Computed values

Lu2Ge2O7 [P-1] / r2SCAN / electrons per atom (filled shells, Ge 4p): 1.0 / band centre from the valence band top (filled shells, Ge 4p): -4.05 eV / electrons per atom (filled shells, O 2p): 5.0 / band centre from the valence band top (filled shells, O 2p): -2.35 eV
YTiGe [I4/mmm] / r2SCAN / shear modulus: 60.5 GPa / Young's modulus: 148 GPa / Poisson ratio: 0.23 / density: 5.47 g/cm³ / hydrostatic bulk modulus: 90.2 GPa / universal anisotropy index: 0.46
LuAl(BO3)2 [R-3] / HSE06 / calculated least direct gap: 7.90 eV / calculated band gap with spin-orbit coupling: 7.73 eV
ordered CaMg0.5Zn2.5 [Cmcm] / r2SCAN / states at the Fermi level: 0.48 per eV per atom
Sm5Pt2O12 [C2/m] / r2SCAN / site moments without 4f moments (Pt): 0.18 μB
CsRb2PaO4 [C2/m] / r2SCAN / nearest neighbours (Pa–O): 2.05 Å / nearest neighbours (Rb–O): 2.75 Å / nearest neighbours (Cs–O): 3.01 Å
Sr2YS3 [Fddd] / r²SCAN+rVV10 / mean Bader basin volume (Sr): 18.4 Å³ / mean Bader basin volume (Y): 15.6 Å³ / mean Bader basin volume (S): 31.6 Å³
Cu2PuCl6 [P2_1/c] / r²SCAN+U+rVV10 / other spins edge below the valence band top: 0.20 eV / other spins edge above the conduction band bottom: 1.20 eV
AgGaTe2 [R3m] / r²SCAN+rVV10 / sunlight absorbed by an opaque piece: 71 % / daylight through a 10 nm film: 64 % / width of hyperbolic range: 0.09 eV / mean interband ε2 from 800 to 2500 nm: 5.6
ordered PbZr0.5Ti0.5O3 [Pm] / r²SCAN + spin-orbit coupling / r2SCAN gap with the coupling: 2.65 eV
Sc2Zr2Zn [I4/mmm] / r2SCAN / shear modulus: 35.7 GPa / Young's modulus: 92.9 GPa / Poisson ratio: 0.30 / density: 5.19 g/cm³ / hydrostatic bulk modulus: 77.4 GPa / universal anisotropy index: 1.0
K2TmYO4 [P2/m] / r2SCAN / distance to the next valence band: 0.00 eV